Zn(C₂H₅)/Cu(111) by rev-vdW-DF2 => minimum adsorbate–surface Zn–Cu distance 2.51 Å, r(Zn–C) within the adsorbate 1.98 Å, r(C–H) within the adsorbate 1.10 Å, length of the C–C bond in the adsorbed state 1.53 Å